{"compound": "ordered AlSb0.125As0.875", "space_group": "F-43m", "system": "zirconium substitutional on aluminum, ordered alloy, 16e Wyckoff site, 4-fold As coordination, average bond length 2.48 Å", "method": "r2SCAN with HSE06 band edges + a polaron self-interaction correction", "remark": "this method missed its lab check on levels", "zero-phonon transition energy for hole capture by the q = 0 defect [eV]": 1.14, "relaxation energy for hole capture in charge state 0 [eV]": 0.10, "300 K emission peak width (FWHM) for capture of a VBM hole by the 0 charge state [eV]": 0.17}
{"compound": "yttrium aluminum garnet (Y3Al5O12)", "system": "niobium substitutional on yttrium", "method": "HSE06 hybrid DFT", "0–0 transition energy for electron capture starting from charge state +2 [eV]": 3.62, "relaxation energy for electron capture in charge state +2 [eV]": 1.05, "average vibrational quantum for electron capture by a centre of charge +2 [meV]": 82, "Huang–Rhys factor (lower bound) for electron capture in the +2 charge state": 12.8, "classical barrier for electron capture by multiphonon emission at a center of charge +2 [eV]": 1.58, "emission maximum assuming radiative electron capture by a center of charge +2 [eV]": 2.57}
{"compound": "Si2CN4", "space_group": "Aea2", "system": "barium substitutional on silicon", "method": "r2SCAN with HSE06 band edges", "0–0 transition energy for electron capture starting from charge state -1 [eV]": 3.60, "relaxation energy for electron capture in charge state -1 [eV]": 0.98, "average vibrational quantum for electron capture by a centre of charge -1 [meV]": 94, "classical barrier for electron capture by multiphonon emission at a center of charge -1 [eV]": 1.75, "300 K emission peak width (FWHM) for capture of a CBM electron by the -1 charge state [eV]": 0.74}
{"compound": "ferroelectric LiNbO3", "space_group": "R3c", "system": "Rh on Nb's site", "method": "HSE06 hybrid DFT", "0–0 transition energy for electron capture starting from charge state -1 [eV]": 2.79, "relaxation energy for electron capture in charge state -1 [eV]": 0.88, "average vibrational quantum for electron capture by a centre of charge -1 [meV]": 84, "Huang–Rhys factor (lower bound) for electron capture in the -1 charge state": 10.4, "classical barrier for electron capture by multiphonon emission at a center of charge -1 [eV]": 1.05, "emission maximum assuming radiative electron capture by a center of charge -1 [eV]": 1.92}
{"compound": "Mg3CdTe4", "space_group": "P-43m", "system": "interstitial P, an ordered alloy", "method": "HSE06 hybrid DFT", "remark": "a lower state may be missing; a charge may not be stable; this method missed its lab check on levels", "0–0 transition energy for electron capture starting from charge state 0 [eV]": 1.45, "relaxation energy for electron capture in charge state 0 [eV]": 0.34, "average vibrational quantum for electron capture by a centre of charge 0 [meV]": 31, "Huang–Rhys factor (lower bound) for electron capture in the 0 charge state": 11.1, "classical barrier for electron capture by multiphonon emission at a center of charge 0 [eV]": 0.89, "emission maximum assuming radiative electron capture by a center of charge 0 [eV]": 1.11}
{"compound": "ordered Mg0.125Zn0.875Se", "space_group": "F-43m", "system": "zirconium substitutional on zinc, ordered compound, not a random alloy, Wyckoff site 4b, 4 × Se at d_avg = 2.47 Å", "method": "DD-RSH-CAM", "zero-phonon transition energy for hole capture by the q = +1 defect [eV]": 1.63, "relaxation energy for hole capture in charge state +1 [eV]": 0.35, "average vibrational quantum for hole capture by a center of charge +1 [meV]": 26, "lower-bound Huang-Rhys factor for capture of a hole by the defect with charge +1": 13.5, "classical activation energy for non-radiative capture of a hole by the defect with charge +1 [eV]": 1.18, "PL peak position for radiative hole capture by the +1 charge state [eV]": 1.28}
{"compound": "ordered Hf0.5Zr0.5O2", "space_group": "P-1", "system": "palladium substitutional on hafnium, alloy with ordered site occupancies", "method": "r2SCAN with HSE06 band edges", "remark": "a charge may not be stable", "0–0 transition energy for electron capture starting from charge state -1 [eV]": 2.84, "relaxation energy for electron capture in charge state -1 [eV]": 1.84, "average vibrational quantum for electron capture by a centre of charge -1 [meV]": 40, "classical barrier for electron capture by multiphonon emission at a center of charge -1 [eV]": 0.14, "300 K emission peak width (FWHM) for capture of a CBM electron by the -1 charge state [eV]": 0.79}
{"compound": "InAl3As4", "space_group": "P-43m", "system": "Re on In's site, an ordered alloy", "method": "HSE06 hybrid DFT", "0–0 transition energy for electron capture starting from charge state +1 [eV]": 1.46, "relaxation energy for electron capture in charge state +1 [eV]": 0.09, "emission maximum assuming radiative electron capture by a center of charge +1 [eV]": 1.37, "300 K emission peak width (FWHM) for capture of a CBM electron by the +1 charge state [eV]": 0.16}
{"compound": "2H-MoS2", "space_group": "P63/mmc", "system": "C on S's site", "method": "HSE06 hybrid DFT", "0–0 transition energy for electron capture starting from charge state 0 [eV]": 0.69, "classical barrier for electron capture by multiphonon emission at a center of charge 0 [eV]": 0.85, "emission maximum assuming radiative electron capture by a center of charge 0 [eV]": 0.59}
{"compound": "ordered GeSe0.25S0.75", "space_group": "P-1", "system": "ruthenium interstitial, alloy with ordered site occupancies", "method": "HSE06 hybrid DFT", "remark": "a lower state may be missing; a charge may not be stable; this method missed its lab check on levels", "zero-phonon transition energy for hole capture by the q = 0 defect [eV]": 0.86}
{"compound": "Al7BN8", "space_group": "Cm", "system": "cadmium substitutional on aluminum, ordered compound, not a random alloy, Wyckoff site 4b, 4 × N at d_avg = 1.90 Å", "method": "r2SCAN with HSE06 band edges", "remark": "this method missed its lab check on levels", "0–0 transition energy for electron capture starting from charge state 0 [eV]": 3.85, "relaxation energy for electron capture in charge state 0 [eV]": 0.38, "average vibrational quantum for electron capture by a centre of charge 0 [meV]": 92, "Huang–Rhys factor (lower bound) for electron capture in the 0 charge state": 4.1, "classical barrier for electron capture by multiphonon emission at a center of charge 0 [eV]": 7.88, "300 K emission peak width (FWHM) for capture of a CBM electron by the 0 charge state [eV]": 0.45}
{"compound": "ordered GeSe0.75S0.25", "space_group": "P-1", "system": "niobium substitutional on germanium, ordered alloy, Wyckoff position 2i with 1 S and 2 Se neighbors at an average distance of 2.53 Å", "method": "HSE06 hybrid DFT", "0–0 transition energy for electron capture starting from charge state +1 [eV]": 0.88, "relaxation energy for electron capture in charge state +1 [eV]": 0.57, "classical barrier for electron capture by multiphonon emission at a center of charge +1 [eV]": 0.04}